Computed values

compound & space group & system & theory & mean nearest-neighbour (NN) spacing [Å] & average V-site bond length (14 nearest neighbors) [Å] \\
\hline
V$_{6}$PdPt & No. 200 & in the Ta$_{6}$PdPt lattice & DFT-r2SCAN & 2.623 & 3.004 \\